Calculated properties

HSE06 gives the point defect F<sub>O</sub> in alpha-alumina (charge 0, spin 1/2, about C2 symmetry, nucleus: Al with 1 F at 1.78 Å and 5 O at 1.85 to 1.97 Å, 2.96 Å from the atom with the most spin, mean of 2 alike) (remark: this charge is never the stable one; the isotropic part lacks core polarization) a principal ²⁷Al hyperfine value (smallest in size) of 22.3 MHz, a principal ²⁷Al hyperfine value (middle in size) of 22.6 MHz and a principal ²⁷Al hyperfine value (largest in size) of 27.6 MHz.
HSE06 predicts that interstitial Al in wurtzite AlN (P63mc) (charge +2, spin 1/2, about C3v symmetry, nucleus: Al with 3 N at 1.83 Å and 6 Al at 2.41 Å, part of the defect and with the most spin) (remark: this charge is never the stable one; the isotropic part lacks core polarization) has a principal ²⁷Al hyperfine value (smallest in size) of 982 MHz, a principal ²⁷Al hyperfine value (middle in size) of 982 MHz and a principal ²⁷Al hyperfine value (largest in size) of 1127 MHz.